formula; symmetry; case; method; remark; result
half-Heusler SnNiHf; #216; Sn vacancy (V_{Sn}); r2SCAN with HSE06 band edges; further charges may be stable; "(2+/+) CTL above the VBM 0.02 eV; (2+/+) CTL below the CBM 0.44 eV; (+/0) CTL above the VBM 0.22 eV; (+/0) CTL below the CBM 0.25 eV"
AlAgSe2; #166; (01-15) surface, top layer a half layer of Ag, then Se; r2SCAN meta-GGA; -; "energy of occupied surface states above the valence band maximum 0.12 eV; direction-averaged surface stress (tensile positive) 0.9 N/m"
AlTi3O; #63; (001) surface, top layer TiAl, then Ti and, on the other side, top layer Ti, then O; r2SCAN meta-GGA; -; "mean E_surf 1.93 J m-2; directionally averaged mean tensile surface stress f 2.9 N/m"
Ru2O5; #15; (001) surface, top layer O, then O and Ru; r2SCAN meta-GGA; -; direction-averaged surface stress (tensile positive) -0.7 N/m